{"compound": "B4 Dy4 F2 O11", "space_group": "C2/c", "system": "(20-1) surface plane, outermost layer BO (out of BOF), subsurface F (out of BOF), O, O, O, B, DyO, Dy2O, DyO, B, O, O, O, BOF, BOF and O, from the bulk band edges", "method": "HSE", "remark": "4f levels left out", "electron affinity χ [eV]": 0.60}